Li2CuSn2, (001) film, thickness: approx. 10 Å by HSE06 → calculated band gap 0.00 eV